First-principles data

| crystal | symmetry | theory | remark | net moment [μB per atom] |
|---|---|---|---|---|
| MoYC<sub>2</sub> | Pnma | r2SCAN+rVV10 | - | 0.0 |
| Y12Ni6Tl | Im-3 | r2SCAN | the magnetic order is undecided | 0.1 |
| CaYPt4Si4 | P4mm | r2SCAN | - | 0.0 |
| NbNaO<sub>3</sub> | Pnma | r2SCAN | - | 0.0 |
| ordered Mg<sub>0.5</sub>Hg<sub>0.5</sub>SnP<sub>2</sub> | I-4 | r2SCAN+rVV10 | - | 0.0 |
| ordered MgTe<sub>0.5</sub>Se<sub>0.5</sub> | I-42d | r2SCAN+rVV10 | - | 0.0 |
| Se4N4 | C2/c | r2SCAN+rVV10 | - | 0.0 |
| Ge<sub>2</sub>Te<sub>3</sub> | C2/m | r2SCAN+rVV10 | - | 0.0 |
| CdAuLa | P-62m | r2SCAN | - | 0.0 |
| TaCu<sub>3</sub>Te<sub>3</sub>S | R3m | r2SCAN+rVV10 | - | 0.0 |
| MgLaSi | Pnma | r2SCAN | - | 0.0 |
| Cu<sub>3</sub>CaSe<sub>3</sub> | R-3 | r2SCAN | - | 0.0 |
| Y<sub>5</sub>S<sub>6</sub> | C2/m | r2SCAN | - | 0.0 |
| YNi3Ge2 | C2/m | r2SCAN | the magnetic order is undecided | 0.1 |
| Zn<sub>3</sub>Ba<sub>2</sub> | Immm | r2SCAN+rVV10 | - | 0.0 |
| HfGeTe<sub>3</sub> | Pnma | r2SCAN | - | 0.0 |